Formula  Symmetry  Functional  Result
Ba1 Ca6 Sr2  P4₂/mnm, No. 136  r2SCAN meta-GGA  Drude plasma energy ħΩ_p 2.38 eV; root-mean-square Fermi velocity 2.82 ×10⁵ m/s; bulk resistivity × electron mean free path 27.2 ×10⁻¹⁶ Ω m²; ωp,min 2.11 eV; ωp,max 2.85 eV; ρλ along the most favorable axis 20.5 ×10⁻¹⁶ Ω m²
Rh5 Sc2 Si2 Zr1  P4/mbm, No. 127  r2SCAN meta-GGA  Drude plasma energy ħΩ_p 4.05 eV; root-mean-square Fermi velocity 5.44 ×10⁵ m/s; bulk resistivity × electron mean free path 17.5 ×10⁻¹⁶ Ω m²; ωp,min 1.41 eV; ωp,max 6.72 eV; ρλ along the most favorable axis 6.73 ×10⁻¹⁶ Ω m²
Fe4 Mo1 V5  P4/mmm, No. 123  r2SCAN meta-GGA  Drude plasma energy ħΩ_p 4.23 eV; root-mean-square Fermi velocity 3.58 ×10⁵ m/s; bulk resistivity × electron mean free path 10.6 ×10⁻¹⁶ Ω m²; ωp,min 3.22 eV; ωp,max 4.65 eV; ρλ along the most favorable axis 8.95 ×10⁻¹⁶ Ω m²
Ba1 Ge1 In1 Ir1  P4/nmm, No. 129  r2SCAN meta-GGA  Drude plasma energy ħΩ_p 4.63 eV; root-mean-square Fermi velocity 9.52 ×10⁵ m/s; bulk resistivity × electron mean free path 23.8 ×10⁻¹⁶ Ω m²; ωp,min 1.26 eV; ωp,max 5.59 eV; ρλ along the most favorable axis 16.6 ×10⁻¹⁶ Ω m²
Cr1 Ni2 O6 Sn1  R3, No. 146  r²SCAN+U  Drude plasma energy ħΩ_p 1.17 eV; root-mean-square Fermi velocity 1.30 ×10⁵ m/s; bulk resistivity × electron mean free path 49.8 ×10⁻¹⁶ Ω m²; ωp,min 1.16 eV; ωp,max 1.20 eV; ρλ along the most favorable axis 45.6 ×10⁻¹⁶ Ω m²
Co1 Mn2  Cmcm, No. 63  r2SCAN meta-GGA  Drude plasma energy ħΩ_p 2.29 eV; root-mean-square Fermi velocity 3.04 ×10⁵ m/s; bulk resistivity × electron mean free path 31.0 ×10⁻¹⁶ Ω m²; ωp,min 1.03 eV; ωp,max 3.03 eV; ρλ along the most favorable axis 18.6 ×10⁻¹⁶ Ω m²
Ca3 Ga6 Pt5  Pmmn, No. 59  r2SCAN meta-GGA  Drude plasma energy ħΩ_p 3.91 eV; root-mean-square Fermi velocity 4.69 ×10⁵ m/s; bulk resistivity × electron mean free path 16.4 ×10⁻¹⁶ Ω m²; ωp,min 2.38 eV; ωp,max 5.16 eV; ρλ along the most favorable axis 10.0 ×10⁻¹⁶ Ω m²
La5 Se7  C2/m, No. 12  r²SCAN+rVV10  Drude plasma energy ħΩ_p 1.75 eV; root-mean-square Fermi velocity 4.72 ×10⁵ m/s; bulk resistivity × electron mean free path 77.0 ×10⁻¹⁶ Ω m²; ωp,min 0.84 eV; ωp,max 2.62 eV; ρλ along the most favorable axis 36.0 ×10⁻¹⁶ Ω m²
Sr8Fe8O23  I4/mmm  r²SCAN+U  Drude plasma energy ħΩ_p 1.77 eV; root-mean-square Fermi velocity 4.52 ×10⁵ m/s; bulk resistivity × electron mean free path 76.1 ×10⁻¹⁶ Ω m²; ωp,min 1.43 eV; ωp,max 2.30 eV; ρλ along the most favorable axis 53.7 ×10⁻¹⁶ Ω m²
Y2AlSn2  Immm  r2SCAN meta-GGA  Drude plasma energy ħΩ_p 4.30 eV; root-mean-square Fermi velocity 6.07 ×10⁵ m/s; bulk resistivity × electron mean free path 17.1 ×10⁻¹⁶ Ω m²; ωp,min 3.05 eV; ωp,max 5.35 eV; ρλ along the most favorable axis 12.6 ×10⁻¹⁶ Ω m²
Ni2 Pd1 Se4  Fd-3m, No. 227  r2SCAN meta-GGA  Drude plasma energy ħΩ_p 3.31 eV; root-mean-square Fermi velocity 4.08 ×10⁵ m/s; bulk resistivity × electron mean free path 20.0 ×10⁻¹⁶ Ω m²; current spin polarisation P 23 %
CrFeB2  Amm2  r2SCAN meta-GGA  Drude plasma energy ħΩ_p 3.96 eV; root-mean-square Fermi velocity 3.93 ×10⁵ m/s; bulk resistivity × electron mean free path 12.6 ×10⁻¹⁶ Ω m²; ωp,min 3.88 eV; ωp,max 4.08 eV; ρλ along the most favorable axis 11.8 ×10⁻¹⁶ Ω m²
Au1 In5 Rh4  P4/mmm, No. 123  r2SCAN meta-GGA  Drude plasma energy ħΩ_p 4.82 eV; root-mean-square Fermi velocity 6.61 ×10⁵ m/s; bulk resistivity × electron mean free path 15.4 ×10⁻¹⁶ Ω m²; ωp,min 4.66 eV; ωp,max 5.14 eV; ρλ along the most favorable axis 12.9 ×10⁻¹⁶ Ω m²
Cu1 Ir1 Ti1 Zn1  I-4m2, No. 119  r2SCAN meta-GGA  Drude plasma energy ħΩ_p 2.77 eV; root-mean-square Fermi velocity 3.05 ×10⁵ m/s; bulk resistivity × electron mean free path 21.8 ×10⁻¹⁶ Ω m²; ωp,min 2.51 eV; ωp,max 2.89 eV; ρλ along the most favorable axis 21.6 ×10⁻¹⁶ Ω m²
Ga1 Mo1 Ni14  P4/mmm, No. 123  r2SCAN meta-GGA  Drude plasma energy ħΩ_p 2.88 eV; root-mean-square Fermi velocity 1.85 ×10⁵ m/s; bulk resistivity × electron mean free path 14.4 ×10⁻¹⁶ Ω m²; ωp,min 2.26 eV; ωp,max 3.15 eV; ρλ along the most favorable axis 12.9 ×10⁻¹⁶ Ω m²
Ni2 Sc2 Si1  C2/c, No. 15  r2SCAN meta-GGA  Drude plasma energy ħΩ_p 2.82 eV; root-mean-square Fermi velocity 2.75 ×10⁵ m/s; bulk resistivity × electron mean free path 19.0 ×10⁻¹⁶ Ω m²; ωp,min 2.22 eV; ωp,max 3.21 eV; ρλ along the most favorable axis 15.7 ×10⁻¹⁶ Ω m²
P1 Ti1 Y1  Pnma, No. 62  r2SCAN meta-GGA  Drude plasma energy ħΩ_p 0.62 eV; root-mean-square Fermi velocity 1.62 ×10⁵ m/s; bulk resistivity × electron mean free path 232 ×10⁻¹⁶ Ω m²; ωp,min 0.54 eV; ωp,max 0.72 eV; ρλ along the most favorable axis 186 ×10⁻¹⁶ Ω m²
Fe4 Ga1 Ir1  P4/mmm, No. 123  r2SCAN meta-GGA  Drude plasma energy ħΩ_p 4.78 eV; root-mean-square Fermi velocity 5.05 ×10⁵ m/s; bulk resistivity × electron mean free path 13.6 ×10⁻¹⁶ Ω m²; ωp,min 4.19 eV; ωp,max 5.04 eV; ρλ along the most favorable axis 12.7 ×10⁻¹⁶ Ω m²
C1 N3 O2 Ti6  C2/m, No. 12  r2SCAN meta-GGA  Drude plasma energy ħΩ_p 4.11 eV; root-mean-square Fermi velocity 3.78 ×10⁵ m/s; bulk resistivity × electron mean free path 11.8 ×10⁻¹⁶ Ω m²; ωp,min 3.07 eV; ωp,max 4.90 eV; ρλ along the most favorable axis 8.53 ×10⁻¹⁶ Ω m²
La1 Mg8 Pd4  I4/mmm, No. 139  r2SCAN meta-GGA  Drude plasma energy ħΩ_p 3.65 eV; root-mean-square Fermi velocity 4.57 ×10⁵ m/s; bulk resistivity × electron mean free path 18.3 ×10⁻¹⁶ Ω m²; ωp,min 3.13 eV; ωp,max 3.89 eV; ρλ along the most favorable axis 16.7 ×10⁻¹⁶ Ω m²
Fe2 Pd2 Pt1  Immm, No. 71  r2SCAN meta-GGA  Drude plasma energy ħΩ_p 6.04 eV; root-mean-square Fermi velocity 5.64 ×10⁵ m/s; bulk resistivity × electron mean free path 9.26 ×10⁻¹⁶ Ω m²; ωp,min 5.23 eV; ωp,max 6.91 eV; ρλ along the most favorable axis 6.62 ×10⁻¹⁶ Ω m²
Ru5 Ta6 Ti1  Cmmm, No. 65  r2SCAN meta-GGA  Drude plasma energy ħΩ_p 3.34 eV; root-mean-square Fermi velocity 3.23 ×10⁵ m/s; bulk resistivity × electron mean free path 15.8 ×10⁻¹⁶ Ω m²; ωp,min 2.91 eV; ωp,max 3.92 eV; ρλ along the most favorable axis 11.7 ×10⁻¹⁶ Ω m²
Ag4 Ba1 La3  P4/mmm, No. 123  r2SCAN meta-GGA  Drude plasma energy ħΩ_p 4.31 eV; root-mean-square Fermi velocity 5.03 ×10⁵ m/s; bulk resistivity × electron mean free path 13.9 ×10⁻¹⁶ Ω m²; ωp,min 4.28 eV; ωp,max 4.38 eV; ρλ along the most favorable axis 13.7 ×10⁻¹⁶ Ω m²
Al2 Co2 Fe1 Hf2 Ir1  P-4m2, No. 115  r2SCAN meta-GGA  Drude plasma energy ħΩ_p 3.53 eV; root-mean-square Fermi velocity 5.23 ×10⁵ m/s; bulk resistivity × electron mean free path 22.7 ×10⁻¹⁶ Ω m²; ωp,min 3.27 eV; ωp,max 4.01 eV; ρλ along the most favorable axis 18.4 ×10⁻¹⁶ Ω m²
La3 Sn2  P4/mbm, No. 127  r2SCAN meta-GGA  Drude plasma energy ħΩ_p 1.27 eV; root-mean-square Fermi velocity 2.21 ×10⁵ m/s; bulk resistivity × electron mean free path 77.0 ×10⁻¹⁶ Ω m²; ωp,min 1.15 eV; ωp,max 1.32 eV; ρλ along the most favorable axis 74.6 ×10⁻¹⁶ Ω m²
In2 Mg1 Pd5  I4/mmm, No. 139  r2SCAN meta-GGA  Drude plasma energy ħΩ_p 6.11 eV; root-mean-square Fermi velocity 8.39 ×10⁵ m/s; bulk resistivity × electron mean free path 11.5 ×10⁻¹⁶ Ω m²; ωp,min 5.04 eV; ωp,max 6.58 eV; ρλ along the most favorable axis 9.77 ×10⁻¹⁶ Ω m²
As2 Co1 Zr6  P-62m, No. 189  r2SCAN meta-GGA  Drude plasma energy ħΩ_p 3.24 eV; root-mean-square Fermi velocity 3.23 ×10⁵ m/s; bulk resistivity × electron mean free path 15.7 ×10⁻¹⁶ Ω m²; ωp,min 2.09 eV; ωp,max 4.77 eV; ρλ along the most favorable axis 7.55 ×10⁻¹⁶ Ω m²
C3 V2 Zr2  C2/m, No. 12  r2SCAN meta-GGA  Drude plasma energy ħΩ_p 3.08 eV; root-mean-square Fermi velocity 3.14 ×10⁵ m/s; bulk resistivity × electron mean free path 17.7 ×10⁻¹⁶ Ω m²; ωp,min 2.99 eV; ωp,max 3.24 eV; ρλ along the most favorable axis 17.2 ×10⁻¹⁶ Ω m²
Mg4Pt2Ag3  C2/m  r2SCAN meta-GGA  Drude plasma energy ħΩ_p 6.61 eV; root-mean-square Fermi velocity 9.49 ×10⁵ m/s; bulk resistivity × electron mean free path 11.2 ×10⁻¹⁶ Ω m²; ωp,min 6.39 eV; ωp,max 6.85 eV; ρλ along the most favorable axis 10.5 ×10⁻¹⁶ Ω m²
Ag2 Cd1 Cs2  R-3m, No. 166  r²SCAN+rVV10  Drude plasma energy ħΩ_p 3.52 eV; root-mean-square Fermi velocity 6.91 ×10⁵ m/s; bulk resistivity × electron mean free path 29.0 ×10⁻¹⁶ Ω m²; ωp,min 1.81 eV; ωp,max 4.12 eV; ρλ along the most favorable axis 22.1 ×10⁻¹⁶ Ω m²
Pd2PtSb4  C2/m  r2SCAN meta-GGA  Drude plasma energy ħΩ_p 4.83 eV; root-mean-square Fermi velocity 7.49 ×10⁵ m/s; bulk resistivity × electron mean free path 16.8 ×10⁻¹⁶ Ω m²; ωp,min 3.57 eV; ωp,max 6.00 eV; ρλ along the most favorable axis 11.6 ×10⁻¹⁶ Ω m²
Co2 Hf1 Sc2  Cmmm, No. 65  r2SCAN meta-GGA  Drude plasma energy ħΩ_p 2.64 eV; root-mean-square Fermi velocity 3.09 ×10⁵ m/s; bulk resistivity × electron mean free path 25.3 ×10⁻¹⁶ Ω m²; ωp,min 1.28 eV; ωp,max 3.39 eV; ρλ along the most favorable axis 16.3 ×10⁻¹⁶ Ω m²